Calculated properties

* cubic PbVO3 in Pm-3m: r2SCAN+U bulk over shear modulus 2.53
* amorphous Ti0.9Be0.1O1.9 on GaN: r2SCAN with hybrid band edges (remark: a learned potential made the glass; this method missed its lab check) hole barrier 1.141 eV
* ThIrBC in P4/nmm, Ir-193 Mossbauer data: r²SCAN quadrupole splitting (Ir) 7.41 mm/s, field gradient Vzz (Ir) 48.0 ×10²¹ V/m², field gradient's asymmetry (Ir) 0.00
* Mn5Ir in Cmmm: r2SCAN + spin-orbit coupling orbital moments (spins along b, Ir) -0.018 μB